{"formula": "a-SiO2 surface at a coverage of 4.1 OH/nm²", "case": "band of the bend of OH bonded to Si (mixed with the Si-O stretch of OH bonded to Si; motion of the slab's own bonds; the 2nd highest in wavenumber of 4 such; one mode per cell) at the reacting site before the step O-H* + Hf(NEtMe)4 → O-Hf(NEtMe)3* + HNEtMe, 1.5 nm² surface cell", "xc": "GGA-PBEsol", "remark": "not checked against measurements; one small patch, and a learned potential made the glass; rough, from few k-points", "infrared intensity (per cell, summed over both in-plane directions) [km/mol]": 41}
{"formula": "Si(001)(2×1)-H", "case": "band of the bend of GeH bonded to two Si (mixed with the bend of H bonded to Ge and Si; the higher in wavenumber of 2 such; one mode per cell) at the reacting site after the step H* + H* → H2(g) (with both atoms from the first of two neighbouring top atoms that aren't dimerised (SiH-H and GeH-H); each site atom also has an outer H), 2.4 nm² surface cell", "xc": "rev-vdW-DF2", "remark": "not checked against measurements; the product may have lower forms", "infrared intensity (per cell, field normal to the surface) [km/mol]": 0.0}